## trigonal Rb2InRhO4 (P-3m1)
r2SCAN results
me*: 7.30 m_e

## monoclinic ordered In0.5Al0.5Se (C2/c)
r²SCAN+rVV10 results
me*: 0.24 m_e

## trigonal NaAgTcCl6 (P-31c)
r2SCAN results
me*: 5.10 m_e

## RbCr(SeO4)2 (P-3)
r2SCAN results
me*: 7.30 m_e

## Sr2CeCu2Se5 (C2/m)
r2SCAN results
me*: 22.00 m_e

## rhombohedral CdGaAsS (R3m)
r2SCAN results
me*: 0.08 m_e

## monoclinic Rh2S2IBr (Cm)
r²SCAN+rVV10 results
me*: 0.49 m_e

## MgP6N12H4 (Cmce)
r2SCAN results
me*: 0.62 m_e

## monoclinic Y2CoTiO6 (P2_1/c)
r²SCAN+U results
me*: 3.40 m_e

## monoclinic NiCoCl4 (P2/m)
r²SCAN+U+rVV10 results
me*: 11.00 m_e

## Na3CeAc2Se6 (C2/m)
r²SCAN+rVV10 results
me*: 23.00 m_e

## trigonal Rb2U(PO4)2 (P-3)
r²SCAN+U results
me*: 13.00 m_e